Simulation summary

Ag2GeSSe2 [Cmc21], (010) surface, 10.7 Å film by HSE06 hybrid DFT => electron affinity (EA) 4.31 eV
hexagonal ordered Na0.5Li0.5O(11-20) surface [P63/mmc, No. 194], slab thickness = 8.2 Å by WC => electron affinity (EA) 1.78 eV
monoclinic V3SrO8(100) surface [C2/m, No. 12], slab thickness = 4.3 Å by r2SCAN meta-GGA => electron affinity (EA) 5.60 eV
tetragonal ThAsS(100) surface [P4/nmm, No. 129], slab thickness = 7.9 Å by r2SCAN+SOC => electron affinity (EA) 3.95 eV
orthorhombic Au2RbPSe4(100) surface [I222, No. 23], slab thickness = 12.8 Å by TM => electron affinity (EA) 3.13 eV
CaGeO3 perovskite [Pnma], (100) surface, 10.6 Å film by DFT-LDA => electron affinity (EA) 4.81 eV
SnSr2, (001) film, thickness ≈ 10 Å, Ca substituted for the outermost Sr by HISS => electron affinity (EA) 2.37 eV
orthorhombic CsO(110) surface [Cmce, No. 64], slab thickness = 10.6 Å by HSE12s => electron affinity (EA) 0.72 eV
orthorhombic Sc2Se3(010) surface [Fddd, No. 70], slab thickness = 10.7 Å by HSE06 hybrid DFT => electron affinity (EA) 4.13 eV
orthorhombic CdSe(100) surface [Pmmn, No. 59], slab thickness = 4.3 Å by HSE06 hybrid DFT => electron affinity (EA) 3.66 eV [measured: CdSe (hexagonal, P63mc): electron affinity = 4.95 eV]
Y2CrMnO6 [P21/c], (010) surface, 8.5 Å film by HSE06 hybrid DFT (remark: not the ground state) => electron affinity (EA) 3.17 eV
Hf2Ni2GaBi [I-42d], (100) surface, 8.5 Å film by r2SCAN+rVV10 => electron affinity (EA) 4.09 eV